Calculated properties

| Compound | System | Functional | Remark | Reaction energy before product desorption, relative to the separated reactants [eV] |
|---|---|---|---|---|
| amorphous Al2O3 with 7.2 OH per nm² | reaction MoCl5 → MoCl4* + Cl* at a full inhibitor layer of benzotriazole (bound by benzotriazole + OH* → C6H4N3* + H2O; 3.6 per nm²), less one molecule per cell,, 1.11 nm² cell | r2SCAN+rVV10 | not checked against measurements; a product has no bond to the surface, and might desorb; one patch of a glass that a learned potential made; other bonds change too; the slab has a lower form | -1.97 |